Simulation summary

Calculations on tetragonal dichromium boride with DFT-PBEsol yield a density of states within about 0.2 eV of the Fermi level of 0.866 states/eV per atom.